## nickel monoaluminide (NiAl) [Pm$\bar{3}$m, cubic], atomic O adsorbate on the (110)-oriented surface, unreconstructed, with the step along [1-11], on the vicinal (5 4 -1) surface with terraces 10.5 Å wide, one O per 9.9 Å of step, with O at the step, bonded to 1 Al of the step's edge, 1 Al of the terrace and 1 Ni of the terrace
GGA-PBEsol results
remark: not checked against measurements; on a coarse k-mesh; may be a saddle
relative energy (lowest-energy step site set to zero): 0.40 eV

## Ir [Fm-3m], adsorbed atomic N on the (111) surface, unreconstructed, with the B step (close-packed, with a triangular microfacet), on the vicinal (332) surface with terraces 12.5 Å wide, one N per 8.1 Å of step, with N at the step, in an hcp hollow, bonded to 1 Ir of the step's edge and 2 Ir of the terrace
GGA-PBEsol results
remark: not checked against measurements; on a coarse k-mesh; may be a saddle
relative energy (lowest-energy step site set to zero): 0.57 eV